InB4N3P2 (Imm2)
functional: DFT-PBEsol
remark: without LO-TO splitting
highest Γ-point phonon frequency: 934 cm-1